Simulation summary

[r2SCAN+SOC] MoW₅Ta₆ (Immm), point defect V_Ta⁰ (next to 1 Mo and 7 W), 24-atom cell: density of states N(E) averaged over approximately E_F ± 0.4 eV = 0.822 states/eV per atom
[LDA] Ga₃In₃P₄Sb₂ (P1), point defect Sb_Ga⁰ (next to 1 In, 1 P and 2 Sb), 36-atom cell: density of states N(E) averaged over approximately E_F ± 0.4 eV = 0.113 states/eV per atom
[BEEF-vdW] LaSrGe₄ (100) surface (I4̄m2), 11.2 Å film: density of states N(E) averaged over approximately E_F ± 0.2 eV = 0.500 states/eV per atom
[HSE06] AuMnO₃ (P1̄) (remark: not the ground state): theoretical widest gap in the density of states around E_F = 2.039 eV, theoretical energy gap between occupied and unoccupied states = 2.039 eV, max. atomic spin moment m_s = 3.465 Bohr magnetons